Q: What does PET-MAD-S 1.6 (machine-learned potential) give for the Br5 Fr2 Na3(100) surface [C2/m, #12] (d_slab = 13.2 Å)?
A: The surface energy σ is 0.23 J/m^2.

Task: estimate the DFT (LDA) result for the Mo8 Ta1 W2(110) surface [C2/m, #12] (d_slab = 8.3 Å) (remark: doubtful: it includes the strain energy of another functional's geometry).
Answer: surface energy σ 3.61 J/m^2

Task: estimate the DFT-PBEsol result for the B1 Y1(100) surface [Cmcm, #63] (d_slab = 5.3 Å).
Answer: surface energy σ 1.79 J/m^2

Task: estimate the MACE-MPA-0 (machine-learned potential) result for the As4 Ga2 Mg1 Si1(100) surface [I-42m, #121] (d_slab = 11.5 Å).
Answer: surface energy σ 0.96 J/m^2

Task: estimate the DFT-HSE06 result for the (001) surface of CrNi2 [I4/mmm] (21.3 Å film) (remark: doubtful: it includes the strain energy of another functional's geometry).
Answer: surface energy σ 2.19 J/m^2

Q: What does DFT-HSE06 give for the Co1 Sn1 Ti1(10-10) surface [P63/mmc, #194] (d_slab = 11.4 Å) (remark: doubtful: it includes the strain energy of another functional's geometry)?
A: The surface energy σ is 2.01 J/m^2.

Q: What does optB88-vdW give for the Mg2 Pd3 Pt1(100) surface [Cmmm, #65] (d_slab = 8.0 Å) (remark: doubtful: it includes the strain energy of another functional's geometry)?
A: The surface energy σ is 1.59 J/m^2.

Task: estimate the rev-vdW-DF2 result for the Al3 Ca3 Ir1 Si2(10-10) surface [P-62m, #189] (d_slab = 5.9 Å) (remark: doubtful: it includes the strain energy of another functional's geometry).
Answer: surface energy σ 1.29 J/m^2

Task: estimate the DFT-HSE06 result for the O1 P1 Rh1 Y1(101) surface [P4/nmm, #129] (d_slab = 10.5 Å) (remark: doubtful: it includes the strain energy of another functional's geometry).
Answer: surface energy σ 0.96 J/m^2

Task: estimate the DFT-HSE06 result for the Cu1 K1 O2(100) surface [Cmcm, #63] (d_slab = 8.9 Å).
Answer: surface energy σ 0.24 J/m^2

Task: estimate the DFT-HSE06 result for the Cd1 Cl1 O2 Sb1(010) surface [P21/m, #11] (d_slab = 8.0 Å).
Answer: surface energy σ 0.38 J/m^2

Task: estimate the r²SCAN+SOC result for the Br6 Na1 Rb2 Rh1(11-20) surface [P-3m1, #164] (d_slab = 11.0 Å) (remark: doubtful: it includes the strain energy of another functional's geometry).
Answer: surface energy σ 0.15 J/m^2

Task: estimate the DFT-r2SCAN result for the (0001) surface of Au [R-3m] (14.3 Å film).
Answer: surface energy σ 0.86 J/m^2
Measurements on Au (Fm-3m) find a mean surface energy of 1.41 J/m² (at melting point, in vacuum, zero creep).

Task: estimate the DFT-r2SCAN result for the Mo2 V7 W2(001) surface [C2/m, #12] (d_slab = 17.1 Å).
Answer: surface energy σ 3.04 J/m^2

Task: estimate the DFT-PBEsol result for the Co1 Cu1 Lu1 P2(100) surface [I-4m2, #119] (d_slab = 3.8 Å).
Answer: surface energy σ 1.44 J/m^2

Task: estimate the r²SCAN+rVV10 result for the Al1 Ga2 In1 O6(110) surface [C2/c, #15] (d_slab = 13.0 Å) (remark: doubtful: it includes the strain energy of another functional's geometry).
Answer: surface energy σ 1.34 J/m^2

Q: What does r²SCAN+rVV10 give for the Ba1 Co2 Ga5(100) surface [Immm, #71] (d_slab = 4.0 Å)?
A: The surface energy σ is 1.23 J/m^2.

Q: What does DFT-HSE06 give for the Bi1 Ga2 Ge1(110) surface [I-42d, #122] (d_slab = 10.6 Å) (remark: doubtful: it includes the strain energy of another functional's geometry)?
A: The surface energy σ is 0.42 J/m^2.

Q: What does DFT-r2SCAN give for the Mo2 Ta1 W2(0001) surface [R-3m, #166] (d_slab = 9.1 Å)?
A: The surface energy σ is 3.24 J/m^2.

Q: What does r²SCAN+rVV10 give for the Co1 Ge1 La1 N1(100) surface [P4/nmm, #129] (d_slab = 5.7 Å)?
A: The surface energy σ is 1.79 J/m^2.

Task: estimate the r²SCAN+SOC result for the (101) surface of Sc5RuAu4 [P4/mmm] (12.9 Å film) (remark: doubtful: it includes the strain energy of another functional's geometry).
Answer: surface energy σ 1.69 J/m^2

Q: What does PBEsol+SOC give for the (110) surface of TiMnRhGe [F-43m] (8.4 Å film)?
A: The surface energy σ is 2.16 J/m^2.

Q: What does DFT-HSE06 give for the (010) surface of Na2HOBr [P21/m] (5.6 Å film)?
A: The surface energy σ is 0.33 J/m^2.

Q: What does DFT (LDA) give for the Al2 Ru3 Ti1(010) surface [Cmmm, #65] (d_slab = 6.3 Å) (remark: doubtful: it includes the strain energy of another functional's geometry)?
A: The surface energy σ is 2.56 J/m^2.